Task: estimate the r2SCAN+D3(BJ) result for Al_{Zn}^{0} in AlCa4Zn (P4/mmm, no. 123) (supercell size: 24 atoms).
Answer: density of states within about 0.4 eV of the Fermi level 0.647 states/eV per atom

Q: What does HSE06+D3(BJ) give for V_{Se}^{0} (4-fold site) in OSe2SnY (P4/nmm, no. 129) (supercell size: 30 atoms)?
A: The density of states within about 0.4 eV of the Fermi level is 0.103 states/eV per atom.

Q: What does r2SCAN+D3(BJ) give for Te_{Se} (site 1 of 3) in S3Se3Sn2Ta (P3m1, no. 156) (substituted fraction x = 1/12)?
A: The density of states within about 0.4 eV of the Fermi level is 0.254 states/eV per atom.

Task: estimate the HSEsol result for a neutral Ga vacancy in MgPt2Ga (I4/mmm) (32-atom cell).
Answer: density of states within about 0.4 eV of the Fermi level 0.181 states/eV per atom